Computed values

crystal, symmetry, case, theory, remark, result
clean Al(111), -, "W atom (in F4W; bonded to 4 F, and to Al of the surface) of the adsorbed product of the step WF5* → WF4* + F* (earlier: WF6 dissociates at its bond to F), adsorbed at an areal density of 0.91/nm²", RPBE ΔSCF on r²SCAN+rVV10 geometries, not checked against measurements; not fully relaxed in its magnetic state; may be in another magnetic state; the product may have lower forms; less sure for a transition metal in a compound, work-function-corrected W 4f7/2 binding energy shift vs. W with 6 bonded F neighbours in WF6 vapour (Φ of the adsorbate-free surface added) -9.18 eV
4H-SiC, P63mc, "Be on Si's site next to Mg on Si's site, in its lowest form at each charge", DD-r²SCAN, not checked against measurements, minimum principal component of the elastic dipole tensor for q = 0 (positive = expansive) 3.4 eV; intermediate eigenvalue of the elastic dipole tensor in charge state 0 (positive for lattice expansion) 11.7 eV; maximum eigenvalue of the elastic dipole tensor P_ij for q = 0 (positive = expansive) 13.0 eV
a-InGaZnO4 cooled at a rate of 270 × 10¹² K/s, -, "Zn atom (bonded to 4 O; 3.98 Å from the defect) at interstitial H (charge +1; as a hydroxyl; nearest metals Zn at 2.6 Å, In at 2.6 Å, In at 2.7 Å, Zn at 2.9 Å and Ga at 3.2 Å)", LAK on r²SCAN geometries, such values missed their lab check; a learned potential made the glass; includes a lasting rearrangement of the glass, nuclear quadrupole coupling constant C_Q of ⁶⁷Zn 25.4 MHz
Ge(111) with an adlayer of H, -, "band of the scissor of AsH2 bonded to Ge (one mode per cell) at the reacting site after the step AsH3(g) + H* → AsH2* + H2(g) (at a surface Ge atom), slab model with a cell area of 1.2 nm²", rev-vdW-DF2, not checked against measurements; the product may have lower forms, IR intensity per cell from the dynamic dipole normal to the surface 0.6 km/mol
"transfer of one hydrogen atom from SiH2I2* to the surface, leaving SiHI2*, on Ni/Si-terminated NiSi(111) at an initial coverage of 7.8 Ni* per nm²", -, periodic surface cell of 1.16 square nanometres, harmonic transition-state theory on RPBE//rev-vdW-DF2, "the surface itself rearranges; an adsorbate has partly split; an adsorbed state may be short-lived; it may split as it lands; the path may rise further; only an estimate, as no saddle converged; further bonds break past the saddle", log10 of the forward rate constant in s⁻¹ at 200 °C 9.5; log10 of the forward rate constant in s⁻¹ at 300 °C 10.1; log10 of the forward rate constant in s⁻¹ at 400 °C 10.6
amorphous ternary oxide containing gallium and zinc in a mole ratio of 1 to 5, -, O atom (of those within 4 Å) whose 1s level changes most at an O vacancy (charge +2), r²SCAN with a full core hole, such values missed their lab check; a learned potential made the glass; some sites include a lasting rearrangement of the glass, "center of gravity of the O K-edge absorption between 528 and 548 eV, averaged over the 5 sites with 1 Ga and 2 Zn nearest neighbors (1 eV broadening, calibrated against the experimental ZnO peak) 538.68 eV; center of gravity of the O K-edge absorption between 528 and 548 eV, averaged over the 12 sites with 1 Ga and 3 Zn nearest neighbors (1 eV broadening, calibrated against the experimental ZnO peak) 538.61 eV; normalized first moment of the O K-edge absorption spectrum over 528–548 eV (1 eV broadening, calibrated to the measured ZnO peak, 3-site average for O bound to 3 Zn) 538.73 eV; normalized first moment of the O K-edge absorption spectrum over 528–548 eV (1 eV broadening, calibrated to the measured ZnO peak, 7-site average for O bound to 4 Zn) 538.68 eV; shift in the O K-edge absorption threshold from that of the same atom with no defect, average of 29 sites -0.22 eV; displacement of the oxygen K-edge absorption threshold energy from the same atom's defect-free value, minimum over 29 sites -1.16 eV"
Mn substituted for Mo at the coincidence heterointerface between (110)-oriented tetragonal MoSi2 and (0001)-oriented β-Si3N4, -, "one impurity atom per 0.53 nm², near-coincidence match of 3:1 surface cells, in-plane rotation 29.9°, misfit accommodated by straining Si3N4 3.1% and 2.8%", r2SCAN, "not checked against measurements; an idealized interface, with no sites tried inside the Si3N4", "E_seg at the most stable segregation site, relative to a substitutional site in bulk MoSi2 (negative if bound) -1.84 eV"
Cu, "Fm-3m, No. 225", "(100) cleavage through a layer of substitutional Zn on Cu sites, Zn areal density 3.92 nm⁻², i.e. 1 per 4 in-plane primitive cells, uncharged cell, interlayer spacing 1.79 Å at the cut", r2SCAN, -, rigid-body separation energy E_sep at a crack opening of 2.2 Å 3.014 J m⁻²; unrelaxed W_sep at large separation 3.344 J m⁻²